{"compound": "ScMnGe", "space_group": "P-62m", "method": "r2SCAN + SOC", "m_orb(Mn) for M ∥ [120] [Bohr magnetons]": 0.016, "mL(Mn) with spins along the c direction [Bohr magnetons]": 0.011}
{"compound": "CrSn(SO4)2", "space_group": "C2/m", "method": "r2SCAN + SOC", "orbital moment μL of Cr for spins parallel to [1 −0.05 −0.16] [Bohr magnetons]": -0.037, "orbital moment μL of Cr for spins parallel to [0.15 −0.13 1] [Bohr magnetons]": -0.012}
{"compound": "manganese aluminum", "space_group": "P4/nmm", "method": "r2SCAN + SOC", "local orbital moment on Mn for spin quantisation along the a axis [Bohr magnetons]": 0.012, "orbital moment μL of Mn for spins parallel to [0 −0.72 1] [Bohr magnetons]": 0.011}
{"compound": "VRh2Pt", "space_group": "P4/mmm", "method": "r2SCAN + SOC", "mL(V) with spins along the c direction [Bohr magnetons]": 0.008}
{"compound": "ZrMnNiSi2", "space_group": "I-4m2", "method": "r2SCAN + SOC", "m_orb(Zr) for M ∥ b [Bohr magnetons]": -0.002, "m_orb(Mn) for M ∥ b [Bohr magnetons]": 0.027, "orbital moment μL of Zr for spins parallel to [−0.60 0 1] [Bohr magnetons]": 0.001, "orbital moment μL of Mn for spins parallel to [−0.60 0 1] [Bohr magnetons]": 0.016, "orbital moment μL of Ni for spins parallel to [−0.60 0 1] [Bohr magnetons]": 0.002}
{"compound": "Fe2CoPd3", "space_group": "Cmmm", "method": "r2SCAN + SOC", "local orbital moment on Fe for spin quantisation along the a axis [Bohr magnetons]": 0.065, "m_orb(Fe) for M ∥ b [Bohr magnetons]": 0.062}
{"compound": "Fe2NiRh", "space_group": "Pmmm", "method": "r2SCAN + SOC", "local orbital moment on Fe for spin quantisation along the a axis [Bohr magnetons]": 0.063, "local orbital moment on Rh for spin quantisation along the a axis [Bohr magnetons]": 0.057, "m_orb(Fe) for M ∥ b [Bohr magnetons]": 0.059, "m_orb(Ni) for M ∥ b [Bohr magnetons]": 0.062, "m_orb(Rh) for M ∥ b [Bohr magnetons]": 0.055}
{"compound": "FeNi", "space_group": "C2/m", "method": "r2SCAN + SOC", "m_orb(Fe) for M ∥ b [Bohr magnetons]": 0.053, "orbital moment μL of Fe for spins parallel to [1 0 0.36] [Bohr magnetons]": 0.055, "orbital moment μL of Ni for spins parallel to [1 0 0.36] [Bohr magnetons]": 0.048}
{"compound": "LaCo2Al", "space_group": "P63/mmc", "method": "r2SCAN + SOC", "mL(La) with spins along the c direction [Bohr magnetons]": 0.007, "mL(Al) with spins along the c direction [Bohr magnetons]": -0.003, "local orbital moment on La for spin quantisation along the a axis [Bohr magnetons]": -0.015, "local orbital moment on Al for spin quantisation along the a axis [Bohr magnetons]": 0.002}
{"compound": "FeCuGe", "space_group": "P4/nmm", "method": "r2SCAN + SOC", "mL(Fe) with spins along the c direction [Bohr magnetons]": 0.043, "local orbital moment on Fe for spin quantisation along the a axis [Bohr magnetons]": 0.056}
{"compound": "Sc3FePd2", "space_group": "P4/mmm", "method": "r2SCAN + SOC", "mL(Fe) with spins along the c direction [Bohr magnetons]": 0.054, "local orbital moment on Fe for spin quantisation along the a axis [Bohr magnetons]": 0.058}
{"compound": "ScCoP", "space_group": "P-62m", "method": "r2SCAN + SOC", "mL(Co) with spins along the c direction [Bohr magnetons]": 0.039, "local orbital moment on Co for spin quantisation along the a axis [Bohr magnetons]": 0.043}
{"compound": "InV4Te8", "space_group": "F-43m", "method": "r2SCAN + SOC", "m_orb(V) for M ∥ [1 −1 1] [Bohr magnetons]": -0.009, "m_orb(V) for M ∥ [110] [Bohr magnetons]": -0.017}
{"compound": "Zr3Fe8In", "space_group": "R3m", "method": "r2SCAN + SOC", "mL(In) with spins along the c direction [Bohr magnetons]": 0.002, "local orbital moment on In for spin quantisation along the a axis [Bohr magnetons]": 0.004}
{"compound": "YCo5Ga7", "space_group": "Imm2", "method": "r2SCAN + SOC", "m_orb(Y) for M ∥ b [Bohr magnetons]": -0.010, "mL(Y) with spins along the c direction [Bohr magnetons]": -0.006}
{"compound": "Mn14FeCo", "space_group": "P4/mmm", "method": "r2SCAN + SOC", "mL(Fe) with spins along the c direction [Bohr magnetons]": 0.029, "m_orb(Fe) for M ∥ [110] [Bohr magnetons]": 0.048}